{"compound": "hydroxylated wurtzite ZnO(0001) (5.6 bridging OH/nm²)", "system": "surface O atom (bonded to H and 2 Zn; accepting an H bond from O; 0.2 Å above the adsorbate-free surface's top heavy atom; one of 2 alike) beside intact adsorbed SiMe2(NMe2)2, at a coverage of 0.92/nm²", "method": "r2SCAN+rVV10", "remark": "the slab has an unscreened polarization field; a bond of the surface opens", "O–H bond length [angstrom]": 0.96, "distance from O to its nearest bonded Zn neighbour [angstrom]": 2.05, "maximum bond distance r_max(O–Zn) [angstrom]": 2.16, "hydrogen-bond distance to the H of the donor O–H group [angstrom]": 1.86}
{"compound": "hydroxylated m-HfO₂(1̄11) with terminal and bridging OH coverages of 2.3 and 2.3 nm⁻²", "system": "surface O atom (bonded to H and Hf, and to Si of the adsorbate; 0.3 Å above the adsorbate-free surface's top heavy atom) beside intact adsorbed SiMeCl3, at a coverage of 0.76/nm²", "method": "r2SCAN+rVV10", "remark": "at best metastable, as a reacted form is lower", "O–H bond length [angstrom]": 0.97, "O–Hf bond length [angstrom]": 2.31, "surface–adsorbate O–Si bond length [angstrom]": 1.71}